Ni2MnGa (I4/mmm): theory against experiment

### Lattice constant a
| source | value | notes |
|---|---|---|
| DFT (PBEsol) | 3.731 Å | calculated |
| DFT (PBE) | 3.804 Å | calculated |
| lab | 3.852 Å | non-modulated tetragonal martensite |

### Lattice constant c
| source | value | notes |
|---|---|---|
| DFT (PBE) | 6.726 Å | calculated |
| DFT (PBEsol) | 6.663 Å | calculated |
| lab | 6.58 Å | non-modulated tetragonal martensite |